First-principles data

Crystal; Symmetry; Functional; Result
Mg₇TiH₁₆ (magnesium titanium hydride); Fm-3m; r2SCAN; maximum local spin magnetic moment μ_spin within a sphere 0.82 μ_B
YCr₂C₂ (yttrium chromium carbide); Fddd; r2SCAN; "maximum local spin magnetic moment μ_spin within a sphere 1.24 μ_B; energy difference E_non-AM − EAM between the most stable non-altermagnetic and altermagnetic orders -80 meV per magnetic atom"
intermetallic Sc₅Co₄Al; P4/mmm; r2SCAN; maximum local spin magnetic moment μ_spin within a sphere 1.28 μ_B
MnTa₄C₂S₄; P2/m; r2SCAN; maximum local spin magnetic moment μ_spin within a sphere 4.15 μ_B
Ba₃Fe₂IrO₉ (barium iron iridium oxide); P-3m1; r2SCAN+U; maximum local spin magnetic moment μ_spin within a sphere 3.83 μ_B
NiSbO₂Cl; P2₁/m; r2SCAN+U+rVV10; maximum local spin magnetic moment μ_spin within a sphere 1.67 μ_B
AlCrSbO6; P42nm; r2SCAN+U; "maximum local spin magnetic moment μ_spin within a sphere 1.76 μ_B; energy difference E_non-AM − EAM between the most stable non-altermagnetic and altermagnetic orders -8.4 meV per magnetic atom"
MgCrAs₂O₇; P2₁/c; r2SCAN+U; "maximum local spin magnetic moment μ_spin within a sphere 3.08 μ_B; average spin splitting in the highest 1 eV of occupied states 0.002 eV; average spin splitting within 1 eV above the conduction band minimum 0.031 eV; energy difference E_non-AM − EAM between the most stable non-altermagnetic and altermagnetic orders -0.1 meV per magnetic atom"